- monoclinic HgAuI3 (space group P21), spin polarization neglected: r²SCAN+rVV10 mean atomic volume 36.7 Å3/atom
- TlTaWO6 (space group Imma): r²SCAN mean atomic volume 15.4 Å3/atom
- rhombohedral CsHSO3 (space group R3m): r²SCAN mean atomic volume 16.8 Å3/atom
- triclinic H4POBr (space group P1): HSE06+D3 mean atomic volume 14.5 Å3/atom